DFT results

crystal  symmetry  system  measured  theory  remark  ΔH$_f$ [eV per atom]
Hf3CN  R-3  -  -  PET-OMat-S (machine-learned potential)  -  -1.11
intermetallic AgGa$_2$  I4/mmm  -  -  PBEsol  -  -0.01
In$_2$Ga$_3$P$_5$ (indium gallium phosphide)  R3m  -  -  LDA  -  -0.31
α-Ga2O3  R-3c  -  Ga2O3 (C2/m): formation enthalpy -259.9 kcal/mol (298 K)  PBE+D3  doubtful: it includes the strain energy of another functional's geometry  -1.87
AlTaO$_4$ (aluminum tantalate)  P2/c  -  -  MACE-MPA-0 (machine-learned potential)  -  -3.09
intermetallic Li$_3$Mg$_5$  P3m1  -  -  PET-OMat-S (machine-learned potential)  -  -0.02
intermetallic AgCu$_2$In  F$\bar{4}$3m  -  -  LDA  -  0.07
SiSnGe2O8  Cmmm  -  -  PBE  doubtful: it includes the strain energy of another functional's geometry  -1.78
GaB2Al3N6  P31m  -  -  PBEsol  -  -1.12
SnPbSeTe  Pm  -  -  rev-vdW-DF2  -  -0.42
TiSi$_2$C$_3$  P3m1  -  -  AM05  doubtful: it includes the strain energy of another functional's geometry  -0.15
ZrScInC (zirconium scandium indium carbide)  P$\bar{6}$m2  -  -  rev-vdW-DF2  doubtful: it includes the strain energy of another functional's geometry  -0.69
In$_2$PAs  R3m  -  -  PET-OMat-S+D3(BJ) (machine-learned potential)  -  -0.17
SnGeSi$_3$  R3m  -  -  PET-OMat-S (machine-learned potential)  -  0.11
Ti$_7$Co$_6$B$_8$ (titanium cobalt boride)  P6/m  -  -  PBE  -  -0.76
BiInSeTe$_2$  -  ultrathin sheet  -  PBE  -  -0.30